DFT results

Task: estimate the PBE0-D3(BJ) result for the gas-phase reaction TiF(OMe)3 → TiF(OMe)2 + OMe.
Answer: Ti-O distance to the leaving ligand in the reactant 1.776 Å, total Wiberg-Mayer bond order to the leaving ligand 1.01, relaxed force constant of the bond that breaks 377 N/m, Bader charge on the leaving ligand in the reactant -0.55 e and electronic dissociation energy to unrelaxed fragments 447 kJ/mol

Task: estimate the PBE0-D3(BJ) result for the gas-phase reaction TiCl3(OH) → TiCl3 + OH.
Answer: Ti-O distance to the leaving ligand in the reactant 1.748 Å, total Wiberg-Mayer bond order to the leaving ligand 1.16, relaxed force constant of the bond that breaks 378 N/m, Bader charge on the leaving ligand in the reactant -0.51 e and electronic dissociation energy to unrelaxed fragments 449 kJ/mol

Task: estimate the PBE0-D3(BJ) result for the gas-phase reaction Ti(NMe2)3(OPh) → Ti(NMe2)3 + OPh.
Answer: Ti-O distance to the leaving ligand in the reactant 1.852 Å, total Wiberg-Mayer bond order to the leaving ligand 0.76, relaxed force constant of the bond that breaks 272 N/m, Bader charge on the leaving ligand in the reactant -0.68 e and electronic dissociation energy to unrelaxed fragments 432 kJ/mol

Q: What does PBE0-D3(BJ) give for the gas-phase reaction TiF4(OH2) → TiF4 + H2O?
A: The Ti-O distance to the leaving ligand in the reactant is 2.295 Å, the total Wiberg-Mayer bond order to the leaving ligand is 0.21, the relaxed force constant of the bond that breaks is 49 N/m, the Bader charge on the leaving ligand in the reactant is 0.06 e and the electronic dissociation energy to unrelaxed fragments is 77 kJ/mol.